{"formula": "molybdenite (molybdenum(IV) sulfide)", "sg": "P6_3/mmc", "case": "V_S–Ti_Mo complex, 2H polytype, experimental lattice constants, charge state 0", "xc": "r²SCAN", "remark": "the ground state's spin is unsure", "Bader charge of S (one atom 2.3 Å from the defect's centre) [e]": -0.80, "Bader charge of S (mean over 2 atoms 2.5 Å from the defect's centre) [e]": -0.74, "Bader charge of Mo (mean over 2 atoms 2.6 Å from the defect's centre) [e]": 1.10, "Bader charge of S (mean over 3 atoms 3.4 Å from the defect's centre, the lower in value of 2 sorts there) [e]": -0.69, "Bader charge of S (one atom 3.4 Å from the defect's centre, the higher in value of 2 sorts there) [e]": -0.65, "Bader charge of Mo (mean over 2 atoms 3.4 Å from the defect's centre) [e]": 1.24}